Calculated properties

formula, system, functional, upward displacement of the Si atom at 52.84 fs [angstrom], upward displacement of the Si atom at 64.84 fs [angstrom], upward displacement of the Si atom at 79.84 fs [angstrom], upward displacement of the Si atom at 97.84 fs [angstrom], upward displacement of the Si atom at 120.34 fs [angstrom]
Si(111) with one OH on each top-layer Si atom, "recoil ejection of Si from the surface, Si kicked along the outward surface normal with 13.62 eV, bonded by 4 Si-Si bonds, 2.92 Å beneath the topmost atom, 1.15 nm² supercell, T = 0 K, single trajectory", r2SCAN molecular dynamics, 3.56, 4.04, 4.53, 5.01, 5.51